## MoP [P-6m2], +1.12% shear strain between [1-100] and [11-20]
PBE results
average nearest-neighbor distance: 2.459 angstrom
minimum first-shell coordination distance d<sub>min</sub> of P: 2.459 angstrom
maximum distance from P to its first-shell neighbors: 2.465 angstrom

## Fe<sub>3</sub>CoPd<sub>4</sub>Ni<sub>4</sub> intermetallic [Pmm2], +0.8% biaxial strain in the (001) plane
PBEsol results
average volume per atom: 12.3 Å³/atom